First-principles data

unsupported (001) thin film of β-phase (C2/m) Ga2O3 with a thickness of 6 cation layers, indexed on a 12.2 × 3.0 × 5.8 Å cell, 2×1 cell, with 5 H2O taken up on each face per 37 Å² cell by PBEsol on r²SCAN+rVV10 geometries (remark: not checked against measurements) → energy relative to the bulk β (C2/m) phase and free H2O at 0 K -236.5 meV per cation